HSE06 hybrid DFT gives orthorhombic F₄RbTi [No. 63] a computed energy band gap of 3.5 eV.

r2SCAN meta-GGA predicts that trigonal Cu₂ScSi₂Y [No. 164] has a V/N of 17 Å³ per atom.

r2SCAN shifted to the HSE06 gap predicts that NaInSnF6 [P42nm] has a n∞ of 1.60, an optical permittivity ε_opt of 2.57, a real part of the complex refractive index at 589 nm of 1.64, a long-wavelength refractive-index anisotropy of 0.017, a birefringence (λ = 589 nm) of 0.016 and an Abbe value of 24.

r2SCAN meta-GGA gives orthorhombic GeLaNNi₂ [No. 63] a Ni NQCC (absolute value) of 8.27 MHz, a highest Ni NQR frequency of 4.15 MHz, a Vzz at the Ge nucleus of 2.23 ×10²¹ V/m², an EFG asymmetry parameter η at the Ge site of 0.86, a Ge NQCC (absolute value) of 10.6 MHz and a highest Ge NQR frequency of 1.65 MHz.